Computed values

crystal & case & theory & remark & net spin polarization N↑ − N↓ in charge state -1 [μ_B] & nearest-neighbour distance of the O atom (O–Si), q = -1 [Å] & partial charge of the oxygen atom from intrinsic atomic orbitals, charge state -1 [e] & highest Hirshfeld atomic spin density, on O, q = -1 [μ_B] \\
\hline
interstitial O near the interface of amorphous SiO2 on amorphous InGaZnO4 & 1.8 Å into the amorphous SiO2 from interface 1, bonded to 2 Si at charge +2, bonded to 2 Si at charge -2 & DFT-HSE06 & one site in one model & 1 & 1.606 & -0.90 & 0.69 \\